Computed values

At the DFT (r2SCAN) level, the (001) facet of yttrium zinc silicide Y$_3$Zn$_2$Si$_4$ [No. 12] (15.7 Å film) shows a density of states within about 0.2 eV of the Fermi energy of 0.333 states/eV per atom.
According to TASK, a film, in (0001) orientation, of intermetallic Au$_2$Ag$_3$ (about 12 Å thick ({111} on the underlying cubic axes), with Cu for the outermost Ag) has a density of states within about 0.2 eV of the Fermi energy of 0.273 states/eV per atom.
According to DFT (r2SCAN), the (10$\bar{1}$0) facet of AlTiSiN [No. 186] (7.4 Å film) (remark: doubtful: the cells may differ in a second way, such as a distortion that only some of them made, so their differences needn't come from the stated change) has a density of states within about 0.2 eV of the Fermi energy of 0.618 states/eV per atom.
At the DFT (PBEsol) level, intermetallic NiCu$_5$Al$_4$ [No. 8] shows a density of states within about 0.2 eV of the Fermi energy of 0.290 states/eV per atom, a shear modulus (VRH average) of 59.31 GPa, a VRH Young's modulus of 155.1 GPa, a VRH Poisson's ratio of 0.308, a longitudinal wave velocity of the polycrystalline aggregate of 5.886 km s⁻¹ and a speed of sound (shear waves, polycrystal) of 3.101 km s⁻¹.
At the DFT (r2SCAN) level, the (10$\bar{1}$0) facet of nickel hydride Ni$_2$H [No. 164] (10.9 Å film) shows a density of states within about 0.2 eV of the Fermi energy of 0.798 states/eV per atom, a spin polarization near E$_F$ of -57.96 % and a largest atomic spin magnetic moment of 0.730 μ_B.
At the hybrid DFT (HSE06) level, the (100) facet of intermetallic MgPt$_5$Al$_2$ [No. 139] (10.0 Å film) shows a density of states within about 0.2 eV of the Fermi energy of 0.309 states/eV per atom.
According to DFT (r2SCAN), the (010) facet of Sc$_4$SbBi$_3$ [No. 13] (8.3 Å film) has a density of states within about 0.2 eV of the Fermi energy of 0.276 states/eV per atom.
According to r²SCAN+rVV10, the (101) facet of intermetallic HfZr$_2$Ga$_2$ [No. 127] (11.5 Å film) has a density of states within about 0.2 eV of the Fermi energy of 0.926 states/eV per atom.
At the HSEsol level, the (101) facet of intermetallic MgHf$_2$Ir$_3$ [No. 123] (6.0 Å film) shows a density of states within about 0.2 eV of the Fermi energy of 0.479 states/eV per atom.
According to hybrid DFT (HSE06), a film, in (11$\bar{2}$0) orientation, of intermetallic TiAgIn (about 9 Å thick, with Hg for the outermost Ag) has a density of states within about 0.2 eV of the Fermi energy of 0.657 states/eV per atom.
At the DFT (r2SCAN) level, the (110) facet of intermetallic ZrCd [No. 129] (8.7 Å film) shows a density of states within about 0.2 eV of the Fermi energy of 0.793 states/eV per atom.
According to DFT (r2SCAN), the (11$\bar{2}$0) facet of hafnium cobalt phosphide HfCo$_2$P$_2$ [No. 164] (12.7 Å film) has a density of states within about 0.2 eV of the Fermi energy of 0.789 states/eV per atom.
According to hybrid DFT (HSE06), intermetallic Co$_3$GaAl$_2$ [No. 123] has a density of states within about 0.2 eV of the Fermi energy of 0.225 states/eV per atom.
At the hybrid DFT (HSE06) level, a film, in (100) orientation, of barium cobalt nickel phosphide BaCoNiP$_2$ (about 8 Å thick) (remark: doubtful) shows a density of states within about 0.2 eV of the Fermi energy of 0.278 states/eV per atom.
According to DFT (PBEsol), the (110) facet of titanium tantalum carbide Ti$_4$Ta$_2$C$_5$ [No. 12] (4.4 Å film) has a density of states within about 0.2 eV of the Fermi energy of 0.612 states/eV per atom.
At the WC level, the (100) facet of tin arsenide SnAs [No. 107] (4.0 Å film) shows a density of states within about 0.2 eV of the Fermi energy of 1.133 states/eV per atom.